{"compound": "N_Si defect near the polar-face SiO2/4H-SiC interface", "system": "0.6 Å into the 4H-SiC from interface 2, the C face, (000-1), of 4H-SiC against SiO2, at a site bonded to 4 C", "method": "HSE06", "remark": "one site in one model; one charge is only metastable; includes a wider rearrangement of the stack; this method missed its lab check; includes rebonding", "optical charge-transition level from charge -3 to -2, relative to the 4H-SiC VBM [eV]": 2.99, "lattice relaxation energy following the vertical -3 → -2 transition [eV]": 1.05, "mass-weighted structural difference between the equilibrium geometries in charge states -2 and -3 [amu^½ Å]": 1.5}